A Ga atom (neighbours O at 1.83, 1.85, 1.86 and 1.88 Å; nearest metal Zn at 3.01 Å; 6.36 Å from the defect) at an O vacancy holding one H (charge 0; as H on metal; the missing O was bonded to 2 Ga and 2 Zn; nearest metals Zn at 1.8 Å, Ga at 2.1 Å, Zn at 2.6 Å, Ga at 2.8 Å and Zn at 3.1 Å) in gallium zinc oxide (amorphous, 1 Ga per 1 Zn) was studied in DFT (r2SCAN) (remark: a learned potential made the glass; it may ionize in a larger cell; this form is never the stable one in HSE06), where its net s spin on the atom (in its PAW sphere) equals 0.004 electrons, its net p spin on the atom (in its PAW sphere) equals -0.001 electrons and its net d spin on the atom (in its PAW sphere) equals 0.000 electrons. Within LAK on r²SCAN geometries, an H atom (neighbours In at 1.81 Å (which has 4 O), In at 1.92 Å (5 O); nearest O at 2.75 and 2.85 Å) at an O vacancy holding one H (charge 0; as H on metal; the missing O was bonded to 3 In; nearest metals In at 2.1 Å, In at 2.2 Å, In at 2.8 Å, In at 3.5 Å and Zn at 3.6 Å) in indium zinc oxide (amorphous, 1 In per 5 Zn) (remark: a learned potential made the glass; it may ionize in a larger cell; this form is never the stable one in HSE06) is found to have a net s spin on the atom (in its PAW sphere) of 0.012 electrons.